First-principles data

triclinic Rb2AsPS4 (space group P1)
functional: DFT-PBEsol
G_Hill: 5.48 GPa
Young's modulus E in the Hill approximation: 14.33 GPa
highest Gamma-point phonon wavenumber of the calculated cell: 538.1 cm^-1
ΔE_mix vs. Cc RbAsS2 and Cc RbPS2: -1.955 meV atom⁻¹
isotropic Poisson ratio (VRH): 0.308
polycrystalline P-wave velocity: 2.681 km s⁻¹

tetragonal MgAl2Se4 (space group I-4)
functional: DFT-PBEsol
direction-averaged n(0): 2.388
n_e − n_o: 0.037

Sr4In6O12Te (space group I-43m)
functional: DFT-HSE06
theoretical density: 4.213 g/cm³
mean distance to the closest neighbouring atom: 2.158 angstrom
lattice parameter along the a axis: 10.23 angstrom
average In-site bond length (4 nearest neighbors): 2.044 angstrom

triclinic Mg2Zn3CdSe6 (space group P1)
functional: DFT-r2SCAN
heat of formation: -1.03 eV atom⁻¹

rhombohedral Hf2ZrC2 (space group R-3m)
functional: DFT-r2SCAN
average DOS within approximately ±0.2 eV of the Fermi level: 0.472 states/eV per atom
unscreened plasma energy averaged over polarisation directions: 3.578 eV
unscreened plasma energy in the basal plane: 3.817 eV
ω_p ∥ c: 3.044 eV
ρ × λ (directional average): 16.65 10⁻¹⁶ Ω m²
resistivity–mean free path product in the basal plane: 14.57 10⁻¹⁶ Ω m²

cubic Rb2LiIrO6 (space group Fm-3m)
functional: DFT-HSE06
calculated direct band gap: 1.248 eV
median optical transition energy E_med: 2.946 eV

monoclinic Ti2NbV2Fe (space group C2/m), -4.5% biaxial strain in (100), no Poisson relaxation
functional: DFT-PBEsol
lowest zone-centre optic mode frequency (negative when imaginary): 134.7 cm^-1

rhombohedral Ti2PdN (space group R3m)
functional: DFT-PBEsol
bulk resistivity at room temperature: 42.7 micro-ohm cm

Sc4HfAg (space group P4/mmm)
functional: DFT-r2SCAN
average volume per atom: 22.9 Å3/atom

BaSrGa4 (space group F-43m)
functional: DFT-HSE06
heat of formation: -0.39 eV atom⁻¹

tetragonal CaAg2Ge2 (space group I4/mmm), -1% [110] uniaxial strain
functional: PET-MAD-S 1.6 (machine-learned potential)
remark: without LO-TO splitting
top zone-centre optical mode: 263 cm^-1

triclinic ScO2 (space group P-1)
functional: DFT-r2SCAN
theoretical density: 3.892 g/cm³
mean distance to the closest neighbouring atom: 1.906 angstrom
lattice parameter along the a axis: 3.483 angstrom
b-axis lattice constant: 5.236 angstrom
lattice parameter c: 6.076 angstrom
mean radius of the first coordination shell around the scandium site: 2.168 angstrom